Simulation summary

CaMn2NP (Cmcm), (100) face, d_slab = 7.1 Å | BEEF-vdW | mean density of states in a window of roughly ±0.2 eV centred on EF 0.673 states/eV per atom | highest spin moment of any atom 2.795 μ_B
Au2Cu3Al2, (001) film, roughly 13 angstroms thick, using the ordered phase's crystallographic axes, outermost aluminum atoms replaced by silicon | HISS | calculated E_gap 0.00 eV
Pt2Te3Se (Pmc21) | DFT (PBEsol) | average nearest-neighbor distance around Se (CN = 3) 2.568 Å
V13W3 (Amm2), Mo_W (next to 12 V and 2 W), 1 in every 6 substituted | DFT (r2SCAN) | mean density of states in a window of roughly ±0.4 eV centred on EF 1.363 states/eV per atom
La3Ni4Si2 (C2/m), (010) face, d_slab = 6.0 Å | HSE12 | WF 3.14 eV
Fe4PtPd2Ni3 (P4mm), (110) face, d_slab = 7.4 Å | DFT (PBEsol) | mean density of states in a window of roughly ±0.2 eV centred on EF 1.031 states/eV per atom | near-EF spin polarization -53.60 % | highest spin moment of any atom 3.079 μ_B
Fe6GaGe (Fm-3m) | PET-OMat-S (machine-learned potential) | cell volume per atom 12.1 Å3/atom
TlHBr2, (100) film, about 7 Å thick (on the ordered crystal's own axes) | hybrid DFT (HSE06) | ionization potential 6.57 eV